DFT results

a free-standing (011) film of 8 cation layers cut from polar orthorhombic (Pca21) HfO2 (polar axis c, with 2 × (F⁻ added on the positive face and O replaced by F on the negative face) per 37 Å² cell) was studied in r2SCAN+rVV10 (remark: not checked against measurements; includes the effect of the field from its faces' net charge; it may have no barrier to the lower form; only metastable), where its excess normal force per unit width per face along the 5.22 Å cell edge (positive in tension) equals -2.31 N/m, its surface excess stress per side of the slab, at right angles to the 5.22 Å cell axis (negative if compressive) equals 3.49 N/m and its magnitude of the shear component of the excess stress per face along the 5.22 Å axis equals 0.01 N/m.